First-principles data

Crystal; Symmetry; Method; Result
Sm2Fe2O3Se2; I4/mmm; r²SCAN shifted to the HSE06 gap; "refractive index at 589 nm (E ⊥ c) 2.51; c-axis refractive index at 589 nm 2.29"
orthorhombic La₂CuSbS₅; No. 36; r²SCAN shifted to the HSE06 gap; "n (E ∥ a, λ = 589 nm) 3.40; refractive index along the b axis at 589 nm 2.98; c-axis refractive index at 589 nm 3.03"
tetragonal Ba₄SnAs₄; No. 137; r²SCAN+rVV10 shifted to the HSE06 gap; "refractive index at 589 nm (E ⊥ c) 3.35; c-axis refractive index at 589 nm 3.54"
tetragonal Ba₈Y₄CuW₃O₂₄; No. 139; r²SCAN shifted to the HSE06 gap; "refractive index at 589 nm (E ⊥ c) 2.10; c-axis refractive index at 589 nm 2.06"
tetragonal Hf₂Ni₂InBi; No. 122; r²SCAN shifted to the HSE06 gap; "refractive index at 589 nm (E ⊥ c) 4.54; c-axis refractive index at 589 nm 4.72"
Li4SrBi2; R-3m; r²SCAN shifted to the HSE06 gap; "refractive index at 589 nm (E ⊥ c) 4.11; c-axis refractive index at 589 nm 4.39"
orthorhombic AuAlTe₂; No. 72; r²SCAN+rVV10 shifted to the HSE06 gap; "n (E ∥ a, λ = 589 nm) 3.46; refractive index along the b axis at 589 nm 3.11; c-axis refractive index at 589 nm 3.28"
orthorhombic AuCrGeS₃; No. 63; r²SCAN shifted to the HSE06 gap; "n (E ∥ a, λ = 589 nm) 4.43; refractive index along the b axis at 589 nm 4.71; c-axis refractive index at 589 nm 4.36"
monoclinic CaPbBr₄; No. 10; r²SCAN shifted to the HSE06 gap + SOC; "refractive index at 589 nm nearly normal to the bc plane 2.05; refractive index along the b axis at 589 nm 2.14; principal refractive index at 589 nm (axis inclined 5° to c) 2.17"
triclinic K₄MnO₄; No. 2; r²SCAN+U shifted to the HSE06 gap; "principal refractive index at 589 nm (axis inclined 44° to c) 1.74; RI at 589 nm (vibration direction 14° from a) 1.78; refractive index for 589 nm light polarised at an angle of 31° to the b-axis 1.85"
monoclinic Ba₂AlH₇; No. 15; r²SCAN shifted to the HSE06 gap; "principal refractive index at 589 nm (axis inclined 12° to c) 2.01; refractive index along the b axis at 589 nm 2.03; RI at 589 nm (vibration direction 13° from a) 2.05"
orthorhombic Li₄CaB₁₀O₁₆(OH)₄; No. 30; r²SCAN shifted to the HSE06 gap; "n (E ∥ a, λ = 589 nm) 1.59; refractive index along the b axis at 589 nm 1.60; c-axis refractive index at 589 nm 1.57"